Crystal  Space group  System  Functional  Remark  Result
gaseous AsH2⁻  -  singlet, anion of: arsenic dihydride  ωB97X-D3(BJ)  -  harmonic wavenumber (mode 1 of 3 in ascending order) 992 cm-1; harmonic wavenumber (mode 2 of 3 in ascending order) 2128 cm-1; harmonic wavenumber (mode 3 of 3 in ascending order) 2129 cm-1
NH2/NH-terminated β-Si3N4(0001) (6.0 NH2 nm⁻², 6.0 NH nm⁻²)  -  band of the N-H stretch of weakly hydrogen-bonded NH bonded to two Si (one mode per cell) at the reacting site before the step N-H* + SiH3(NiPr2) → N-SiH3* + HNiPr2, 1.5 nm² cell  r2SCAN+rVV10  such values missed their lab check in r2SCAN+rVV10  harmonic wavenumber 3394 cm-1; harmonic wavenumber with D in place of H 2479 cm-1
otherwise hydrogen-saturated 2×1 silicon (001) surface  -  band of the Ge-Si stretch of SiH3 bonded to Ge (one mode per cell) at the reacting site after the step SiH4(g) → SiH3* + H* (at the two atoms of one dimer (bare Ge and bare Ge)), 2.4 nm² cell  rev-vdW-DF2  the product may have lower forms  harmonic wavenumber 337 cm-1
4H-SiC  #186  P_Si–N_i center, 4H polytype, charge 0, Cs symmetry, local vibrational mode: the highest of 3, an asymmetric C-N-P stretch  HSE06 at r2SCAN's lattice  -  harmonic wavenumber 1411 cm-1
(-111) facet of monoclinic HfO2 hydroxylated to 2.3 terminal and 2.3 bridging OH sites per nm²  -  band of the bend of OH bonded to two Hf (the 2nd highest in wavenumber of 5 such; one mode per cell) at the reacting site after the step O-HfCl3* + H2O → O-HfCl2(OH)* + HCl (earlier: HfCl4 binds at O-H and loses Cl as HCl), 1.3 nm² cell  GGA-PBEsol  such values missed their lab check in r2SCAN+rVV10; the product may have lower forms  harmonic wavenumber 735 cm-1
Si0.5Ge0.5(100)-(2×1):H (one H bonded to each dimer atom)  -  band of the Ge-H stretch of GeH bonded to Ge and two Si (one mode per cell) at the reacting site after the step Si-H* + MoO2Cl2 → Si-MoO2Cl* + HCl, 1.2 nm² cell  r2SCAN+rVV10  one random arrangement of the alloy; the product may have lower forms  harmonic wavenumber 2099 cm-1; anharmonic wavenumber (Morse estimate) 2020 cm-1; harmonic wavenumber with D in place of H 1494 cm-1
gaseous CuHCl  -  name: chlorohydridocopper  ωB97X-D3(BJ)  -  harmonic wavenumber (mode 1 of 4 in ascending order) 242 cm-1; harmonic wavenumber (mode 2 of 4 in ascending order) 244 cm-1; harmonic wavenumber (mode 3 of 4 in ascending order) 411 cm-1; harmonic wavenumber (mode 4 of 4 in ascending order) 1984 cm-1
amorphous SiO2 with a surface OH density of 4.1 nm⁻²  -  band of the wag of CH2 bonded to two C (one mode per cell) at the reacting site after the step O-H* + Si(nPr)Cl3 → O-Si(nPr)Cl2* + HCl, 1.5 nm² cell  GGA-PBEsol  such values missed their lab check in r2SCAN+rVV10; one small patch, and a learned potential made the glass; the product may have lower forms  harmonic wavenumber 1303 cm-1
AlN(10-10), with one NH2 on each top Al and one H on each top N  -  band of the N-H stretch of hydrogen-bonded NH bonded to three Al (one mode per cell) at the reacting site after the step N-H* + HfCl4 → N-HfCl3* + HCl, 0.9 nm² cell  GGA-PBEsol  the product may have lower forms  harmonic wavenumber 2927 cm-1
GaN  -  B_Ga–F_N center, charge +2, Cs symmetry, local vibrational mode: the 4th highest of 9  r²SCAN  may lie within the host's longitudinal optical band  harmonic wavenumber 759 cm-1; harmonic wavenumber (¹⁰B in place of ¹¹B at the defect's B) 782 cm-1
clean Cu(111) surface  -  band of the in-plane vibration of H bonded to three Cu (the higher in wavenumber of 2 such; one mode per cell) at the reacting site after the step aniline → NHPh* + H* (aniline dissociates at a bond to H), 0.9 nm² cell  GGA-PBEsol  such values missed their lab check in r2SCAN+rVV10; the product may have lower forms  harmonic wavenumber 856 cm-1
hydroxylated α-Al2O3(0001) surface with 15.3 bridging OH groups per nm²  -  band of the bend of OH bonded to two Al and Hf (the lower in wavenumber of 2 such; one mode per cell) at the reacting site after the step O-H* + HfI4 → O-HfI3* + HI, 1.4 nm² cell  rev-vdW-DF2  such values missed their lab check in r2SCAN+rVV10; the product may have lower forms  harmonic wavenumber 1074 cm-1
bare Ru(0001)  -  band of the in-plane vibration of H bonded to three Ru (the higher in wavenumber of 2 such; one mode per cell) at the reacting site after the step N2H4 → NHNH2* + H* (N2H4 dissociates at a bond to H), 1.0 nm² cell  rev-vdW-DF2  such values missed their lab check in r2SCAN+rVV10; the product may have lower forms  harmonic wavenumber 784 cm-1
bixbyite In2O3  #206  C_O–W_In center, charge +1, C1 symmetry, local vibrational mode: the 2nd highest of 2, mostly of atoms other than the defect's C  HSE06 at r2SCAN's lattice  its lab check passed, but had no case like this; may lie within the host's longitudinal optical band  harmonic wavenumber 673 cm-1
argutite (GeO2)  -  H_i center, charge +1, Cs symmetry, local vibrational mode: the highest of 4, mainly a stretch of O-H  PBEsol at r2SCAN's lattice  rough, as the stretch pulls hard on its neighbours  harmonic wavenumber 2959 cm-1
fluorinated anatase TiO2(001), with 4.7 terminal F per nm²  -  band of the Ti-F stretch of F bonded to Ti (6 modes per cell), 1.3 nm² cell  r2SCAN+rVV10  such values missed their lab check in r2SCAN+rVV10; the real surface's full reconstruction is left out  harmonic wavenumber (intensity-weighted mean) 813 cm-1
diamond-cubic Ge  Fd-3m  Si on Ge's site next to Sn on Ge's site, at the measured lattice, charge 0, C3v symmetry, local vibrational mode: the 2nd highest of 2, mainly a stretch of Sn-Si  GGA-PBEsol  -  harmonic wavenumber (64-site cell, one k-point) 355 cm-1
baddeleyite (ZrO2)  -  Cl_O–H_i center, charge 0, at a 3-fold site of O, C1 symmetry, local vibrational mode: the 2nd highest of 3  RPBE at r2SCAN's lattice  -  harmonic wavenumber (72-site cell, one k-point) 1137 cm-1
InP  -  N_P–O_P center, charge 0, Cs symmetry, local vibrational mode: the highest of 6  HSE06 at r2SCAN's lattice  -  harmonic wavenumber (64-site cell, one k-point) 456 cm-1